Computed values

## LaOs₂Zn₂C (P4/mmm)
r2SCAN results
a-axis lattice constant: 4.106 Å
lattice parameter c: 5.668 Å
ρ: 11.51 g/cc
mean nearest-neighbor separation: 2.324 Å

## NiCu9 (Cm), -2% uniaxial strain along [001]
r2SCAN results
a-axis lattice constant: 15.55 Å
b lattice parameter: 2.544 Å
lattice parameter c: 5.880 Å
ρ: 9.255 g/cc
mean nearest-neighbor separation: 2.490 Å
minimum first-shell coordination distance d_min of Cu: 2.481 Å